Calculated properties

- Ba₆SiGeO₁₀ [#121]: DFT-PBEsol (remark: doubtful) reciprocal of the direction-averaged inverse hole effective mass 1.135 m0
- ZrMo3Te8 [Pm], Br substituting for Te (site 3 of 8), 1 in 16: r²SCAN+rVV10 density of states within about 0.4 eV of the Fermi energy 0.485 states/eV per atom
- Cs2PtI6 [Fm-3m], Ga substituting for Pt, 1 in 4: DFT (LDA) (remark: doubtful: it includes the strain energy of another functional's geometry) substitution energy -0.4 eV
- Ta₂Mo₂O₁₁ [#166], two-dimensional crystal, 1 layer thick: DFT-PBE conduction band minimum below the vacuum level 6.1 eV
- 1T-HfSe2 [P-3m1], under +0.8% of biaxial strain in the (0001) plane: PBE+D3(BJ) unit-cell edge length a 3.745 Å, c lattice constant 6.056 Å; vs measured: unstrained HfSe2 (octahedral coordination, P-3m1): a = 3.748, c = 6.159 Å
- Cu₆AlSn [#25]: DFT-PBE V/N 14 Å³/atom
- FePtNi (11-20) surface [#156], slab thickness = 6.6 Å: SevenNet-0 (machine-learned potential) surface energy σ 1.6 J m-2
- HfTiN [#31]: DFT-PBEsol unit-cell edge length a 3.118 Å, lattice constant b 5.143 Å, c lattice constant 5.071 Å, ρ_calc 9.818 g/cm^3, average distance from each atom to its closest neighbor 2.123 Å, shortest interatomic distance 2.085 Å
- Li₂AgSn (110) surface [#225], slab thickness = 6.9 Å: DFT-PBE average distance from each atom to its closest neighbor 2.766 Å, separation of the film's two opposite outermost atomic planes 4.885 Å, shortest interatomic distance 2.655 Å
- Nb₄AlTe₈ (001) surface [#216], slab thickness = 11.2 Å: DFT-PBE WF 4.7 eV
- tantalum nitride (TaN) [#194], (10-10) surface, slab thickness = 5.0 Å: DFT-PBEsol WF 4.6 eV; vs measured: TaN (phase not stated): work function 4.3 eV (film, approximate, gate metal)
- Cs₄Ba₃Na₅ [#38]: DFT-PBE density of states within about 0.4 eV of the Fermi energy 1.041 states/eV per atom
- CuAu-ordered InGaP₂ [#115]: DFT-PBEsol unit-cell edge length a 3.988 Å, c lattice constant 5.692 Å, ρ_calc 4.522 g/cm^3, average distance from each atom to its closest neighbor 2.417 Å, mean In–neighbor distance (4 nearest neighbors) 2.521 Å
- CoCuSn₂ [#164], Zn_Co center, Zn doping level: 25%: DFT-PBEsol density of states within about 0.4 eV of the Fermi energy 0.552 states/eV per atom
- OsO2 [P42/mnm], (100) surface, 6.7 Å film: DFT-PBEsol average distance from each atom to its closest neighbor 1.936 Å, separation of the film's two opposite outermost atomic planes 6.465 Å, shortest interatomic distance 1.928 Å
- Li₂ScInO₄ (100) surface [#119], slab thickness = 4.2 Å: DFT-PBE (remark: doubtful: it includes the strain energy of another functional's geometry) surface energy σ 0.7 J m-2